Calculated properties

| Compound | Symmetry | Functional | Remark | Result |
|---|---|---|---|---|
| orthorhombic Ti3VCN | Imm2, no. 44 | LDA | doubtful: it includes the strain energy of another functional's geometry | formation energy -1.05 eV per atom |
| trigonal NbTaS3Te | P3m1, no. 156 | HSE06+D3(BJ) | - | calculated bandgap energy 0.00 eV |